{"compound": "tetragonal La2MgRh4As3", "space_group": "P-4m2", "method": "r²SCAN", "formation energy from the elements [eV atom⁻¹]": -1.01}